Calculated properties

Q: What does DFT-r2SCAN give for SrZrN2 (strontium zirconium nitride) (space group I-42d)?
A: The number of electrons in occupied 4d states per Zr atom is 2.4, the centroid of the occupied Zr 4d PDOS (E_VBM = 0) is -2.07 eV, the number of electrons in occupied 2p states per N atom is 4.4 and the centroid of the occupied N 2p PDOS (E_VBM = 0) is -1.44 eV.

Q: What does DFT-r2SCAN give for La3Cu2In3 (space group C2/m)?
A: The number of electrons in occupied 5s states per In atom is 1.2, the indium 5s band centre (filled states only, Fermi level at zero) is -5.50 eV, the number of electrons in occupied 5p states per In atom is 2.2 and the indium 5p band centre (filled states only, Fermi level at zero) is -1.76 eV.

Task: estimate the DFT-r2SCAN result for Rb3YSb2O6 (space group P-3m1).
Answer: number of electrons in occupied 5p states per Sb atom 1.8, centroid of the occupied Sb 5p PDOS (E_VBM = 0) -3.07 eV, number of electrons in occupied 2p states per O atom 5.1 and centroid of the occupied O 2p PDOS (E_VBM = 0) -2.05 eV

Q: What does r2SCAN+rVV10 give for Fr3Ca2I2Br5 (space group I4/mmm)?
A: The number of electrons in occupied 5p states per I atom is 5.7, the centroid of the occupied I 5p PDOS (E_VBM = 0) is -0.37 eV, the number of electrons in occupied 4p states per Br atom is 5.8 and the centroid of the occupied Br 4p PDOS (E_VBM = 0) is -1.48 eV.

Task: estimate the DFT-r2SCAN result for BaZr3O4F6 (space group Fm-3m).
Answer: number of electrons in occupied 5p states per Ba atom 5.9, centroid of the occupied Ba 5p PDOS (E_VBM = 0) -9.60 eV, number of electrons in occupied 4d states per Zr atom 1.6, centroid of the occupied Zr 4d PDOS (E_VBM = 0) -3.60 eV, number of electrons in occupied 2p states per O atom 5.0 and centroid of the occupied O 2p PDOS (E_VBM = 0) -1.87 eV

Task: estimate the DFT-r2SCAN result for Ca3MnN3 (calcium manganese nitride) (space group P6_3/m).
Answer: number of electrons in occupied 3d states per Mn atom 5.4, centroid of the occupied Mn 3d PDOS (E_VBM = 0) -2.72 eV, number of electrons in occupied 2p states per N atom 4.6 and centroid of the occupied N 2p PDOS (E_VBM = 0) -3.10 eV

Task: estimate the DFT-r2SCAN result for intermetallic VRhAl2 (space group P4/mmm).
Answer: number of electrons in occupied 3d states per V atom 4.0, vanadium 3d band centre (filled states only, Fermi level at zero) -1.72 eV, number of electrons in occupied 4d states per Rh atom 8.5, rhodium 4d band centre (filled states only, Fermi level at zero) -3.50 eV, number of electrons in occupied 3p states per Al atom 2.2 and aluminum 3p band centre (filled states only, Fermi level at zero) -4.07 eV

Task: estimate the DFT-r2SCAN result for intermetallic Ti3MoIr (space group Cmcm).
Answer: number of electrons in occupied 3d states per Ti atom 2.8, titanium 3d band centre (filled states only, Fermi level at zero) -1.80 eV, number of electrons in occupied 4d states per Mo atom 5.6, molybdenum 4d band centre (filled states only, Fermi level at zero) -1.69 eV, number of electrons in occupied 5d states per Ir atom 7.9 and iridium 5d band centre (filled states only, Fermi level at zero) -3.49 eV

Task: estimate the DFT-r2SCAN result for C15 YFe2 (space group Fd-3m).
Answer: number of electrons in occupied 4d states per Y atom 2.4, yttrium 4d band centre (filled states only, Fermi level at zero) -1.70 eV, number of electrons in occupied 3d states per Fe atom 6.8 and iron 3d band centre (filled states only, Fermi level at zero) -2.01 eV

Task: estimate the DFT-r2SCAN result for zinc ultraphosphate (space group P2_1/c).
Answer: number of electrons in occupied 3d states per Zn atom 10, centroid of the occupied Zn 3d PDOS (E_VBM = 0) -2.76 eV, number of electrons in occupied 3p states per P atom 1.1, centroid of the occupied P 3p PDOS (E_VBM = 0) -6.00 eV, number of electrons in occupied 2p states per O atom 4.9 and centroid of the occupied O 2p PDOS (E_VBM = 0) -3.18 eV

Task: estimate the r2SCAN+rVV10 result for Rb2LiTaSe4 (rubidium lithium tantalum selenide) (space group Fddd).
Answer: number of electrons in occupied 4p states per Rb atom 6.0, centroid of the occupied Rb 4p PDOS (E_VBM = 0) -10.66 eV, number of electrons in occupied 5d states per Ta atom 3.7, number of electrons in occupied 4p states per Se atom 4.8 and centroid of the occupied Se 4p PDOS (E_VBM = 0) -1.74 eV

Q: What does DFT-r2SCAN give for intermetallic V5WAl2 (space group Pbam)?
A: The number of electrons in occupied 3d states per V atom is 4.0, the vanadium 3d band centre (filled states only, Fermi level at zero) is -1.58 eV, the number of electrons in occupied 5d states per W atom is 5.1, the tungsten 5d band centre (filled states only, Fermi level at zero) is -2.36 eV, the number of electrons in occupied 3p states per Al atom is 2.6 and the aluminum 3p band centre (filled states only, Fermi level at zero) is -2.92 eV.